Simulation summary

RbCsMgBrCl3 (I4mm, No. 107), (001) biaxial strain, ε = +1%
functional: PBEsol+D3(BJ)+SOC
total energy per atom referenced to zero strain: 0.944 meV/atom
mean in-plane stress σ∥ (positive = tensile): 0.520 GPa

Sn2Sc2Te5 (P-3m1, No. 164)
functional: rVV10
theoretical minimum direct band gap: 0.629 eV